First-principles data

We ran r²SCAN on K2Na3InO4 (Pnnm) and found that its formation energy is -1.55 eV atom⁻¹.